hexagonal Ti₅Ta [P-62m, No. 189] by r2SCAN+SOC => density of states N(E) averaged over approximately E_F ± 0.4 eV 1.318 states/eV per atom
full-Heusler VCo₂Ga, Ir_Co defect, 25% Ir doping by OFR2 => density of states N(E) averaged over approximately E_F ± 0.4 eV 0.491 states/eV per atom, net magnetic moment of the simulation cell (spin only) 4 μB, max. atomic spin moment m_s 1.231 μB
rhombohedral HfTi₄C₂N₃ [R3m, No. 160] by rMS-RPBEl => density of states N(E) averaged over approximately E_F ± 0.4 eV 0.323 states/eV per atom
BaMgPt2In [I-4m2], Ni substituting for Pt, 25% Ni by DFT-LDA => density of states N(E) averaged over approximately E_F ± 0.4 eV 0.503 states/eV per atom